Computed values

| Crystal | System | measured | Method | Work function [eV] |
|---|---|---|---|---|
| alpha-moly disilicide | (100)-oriented surface, film thickness 8.0 Å | MoSi2 (I4/mmm): work function 4.73 eV | AM05 | 4.75 |